Calculated properties

Calculations on the indium nitride (11-20)/nickel oxide (100) interface with r²SCAN+rVV10 yield a work per unit area to separate the interface into two free surfaces of 1.42 J m-2, a shortest interatomic distance across the interface of 2.09 angstrom and a dipole potential step across the interface of 0.180 eV.